compound  system  functional  remark  ⁶⁷Zn quadrupole coupling C_Q (eQV_zz/h) [MHz]
amorphous ternary oxide containing indium and zinc in a mole ratio of 5 to 1  Zn atom (bonded to 5 O; 3.78 Å from the defect) at an O vacancy (charge +2; the missing O was bonded to 2 In and 1 Zn; nearest metals Zn at 2.3 Å, In at 2.3 Å, In at 2.5 Å, Zn at 3.0 Å and Zn at 3.1 Å)  HSE06 on r2SCAN geometries  such values missed their lab check; a learned potential made the glass  20.2
non-crystalline In–Ga–Zn oxide with [In]:[Ga]:[Zn] = 4:1:1  Zn atom (bonded to 4 O at 1.91 to 2.10 Å), quenched, defect-free, sample ID 6  r2SCAN with semicore states  such values missed their lab check; a learned potential made the glass; the sign means little, as η is near 1  25.4